Hf₄SbAsP₂(11-20) surface in P-6m2, thickness t = 7.4 Å by DFT-r2SCAN -> density of electronic states g(E) within roughly 0.2 eV on either side of the Fermi level 0.560 states/eV per atom
CeFe₂P₂(100) surface in I4/mmm, thickness t = 5.7 Å by DFT-r2SCAN -> density of electronic states g(E) within roughly 0.2 eV on either side of the Fermi level 1.570 states/eV per atom
NbMo2Se6 in Cm by OFR2 -> density of electronic states g(E) within roughly 0.2 eV on either side of the Fermi level 0.411 states/eV per atom
MoCo3Si5 in P3m1, (11-20) surface, 7.5 Å film by MGGAC -> density of electronic states g(E) within roughly 0.2 eV on either side of the Fermi level 0.428 states/eV per atom
ZrTaSi, thin (001)-oriented layer, roughly 7 angstroms thick, using the ordered phase's crystallographic axes, outermost zirconium atoms replaced by hafnium by HSE03+SOC -> density of electronic states g(E) within roughly 0.2 eV on either side of the Fermi level 0.462 states/eV per atom
uranium borocarbide (UBC) in Cmcm, (100) facet, thickness t = 3.6 Å by r2SCAN+SOC -> density of electronic states g(E) within roughly 0.2 eV on either side of the Fermi level 1.916 states/eV per atom
Au₃Ag₂In₂(001) surface in P-1, thickness t = 6.6 Å by MS-B86bl (remark: doubtful) -> density of electronic states g(E) within roughly 0.2 eV on either side of the Fermi level 0.369 states/eV per atom
SrPd₂Al(010) surface in Pmmn, thickness t = 3.4 Å by DFT-PBEsol (remark: doubtful) -> density of electronic states g(E) within roughly 0.2 eV on either side of the Fermi level 1.348 states/eV per atom
CoPt₃Ni₂ in C2/m by DFT-r2SCAN -> density of electronic states g(E) within roughly 0.2 eV on either side of the Fermi level 0.918 states/eV per atom, spin polarization near E_F -63.41 %, highest spin magnetic moment among all atomic sites 2.095 μ_B
TiNbMo(11-20) surface in P3m1, thickness t = 6.7 Å by optB88-vdW -> density of electronic states g(E) within roughly 0.2 eV on either side of the Fermi level 1.353 states/eV per atom
Sc2ZrIn in I4/mmm, (100) surface, 10.9 Å film by DFT-r2SCAN -> density of electronic states g(E) within roughly 0.2 eV on either side of the Fermi level 1.510 states/eV per atom
RuCoCu, thin (10-10)-oriented layer, around 9 Å in thickness by DFT-HSE06 -> density of electronic states g(E) within roughly 0.2 eV on either side of the Fermi level 0.362 states/eV per atom, spin polarization near E_F -22.89 %, highest spin magnetic moment among all atomic sites 2.303 μ_B
Cu3Au-type MgPt₃(111) surface, thickness t = 9.0 Å by DFT-PBEsol (remark: doubtful) -> density of electronic states g(E) within roughly 0.2 eV on either side of the Fermi level 0.890 states/eV per atom
Ti₄IrCu, thin (110)-oriented layer, around 8 angstroms thick, outermost copper swapped out for lithium by HISS -> density of electronic states g(E) within roughly 0.2 eV on either side of the Fermi level 0.473 states/eV per atom, spin polarization near E_F -3.01 %, highest spin magnetic moment among all atomic sites 1.362 μ_B
B2 LaAg(110) surface, thickness t = 13.3 Å by DFT-PBEsol -> density of electronic states g(E) within roughly 0.2 eV on either side of the Fermi level 1.176 states/eV per atom
YNi₂Ga in P6₃/mmc by GAM -> density of electronic states g(E) within roughly 0.2 eV on either side of the Fermi level 0.620 states/eV per atom
MgIrZn, thin (110)-oriented layer, around 9 angstroms thick, outermost magnesium swapped out for cadmium by HISS+SOC -> density of electronic states g(E) within roughly 0.2 eV on either side of the Fermi level 0.308 states/eV per atom
Lu2BiO2, (101) film, about 7 Å thick (on the ordered crystal's own axes) by HSE12+SOC -> density of electronic states g(E) within roughly 0.2 eV on either side of the Fermi level 0.188 states/eV per atom
Nb₂PdSi₂ in P4/mbm by DFT-PBEsol -> density of electronic states g(E) within roughly 0.2 eV on either side of the Fermi level 0.544 states/eV per atom
alpha-cobalt(0001) surface in P6₃/mmc, thickness t = 13.9 Å by LDA (VWN) -> density of electronic states g(E) within roughly 0.2 eV on either side of the Fermi level 0.902 states/eV per atom, spin polarization near E_F -59.54 %, highest spin magnetic moment among all atomic sites 1.694 μ_B
PdZn₃(111) surface in Pm-3m, thickness t = 8.8 Å by r2SCAN+rVV10 -> density of electronic states g(E) within roughly 0.2 eV on either side of the Fermi level 0.435 states/eV per atom
Sc₃FeIn₃Ge₂ in P-62m by DFT-PBEsol -> density of electronic states g(E) within roughly 0.2 eV on either side of the Fermi level 0.412 states/eV per atom, modulus of rigidity (Hill average) 54.37 GPa, modulus of elasticity (Hill average) 136.9 GPa, stiffness matrix element C11 164.1 GPa, stiffness matrix element C12 61.64 GPa, stiffness matrix element C13 66.92 GPa
Hf₃Rh₂PdGaAl₂(010) surface in Amm2, thickness t = 6.2 Å by DFT-HSE06 -> density of electronic states g(E) within roughly 0.2 eV on either side of the Fermi level 0.765 states/eV per atom
Fe₂PtPdNi₂(101) surface in P4/mmm, thickness t = 5.1 Å by DFT (LDA) -> density of electronic states g(E) within roughly 0.2 eV on either side of the Fermi level 1.241 states/eV per atom, spin polarization near E_F -64.39 %, highest spin magnetic moment among all atomic sites 3.017 μ_B